Simulation summary

| Formula | Space group | Case | Theory | Result |
|---|---|---|---|---|
| IrGa$_{6}$TeSe | P-62c | - | DFT-r2SCAN | average volume per atom 20.2 Å³ per atom |
| Ni$_{2}$LaC$_{4}$ | I4$_{1}$/amd | in the LaNi$_{2}$O$_{4}$ lattice | DFT-r2SCAN | average nearest-neighbor distance 1.942 angstrom; mean distance between the carbon site and the 2 closest atoms 1.880 angstrom |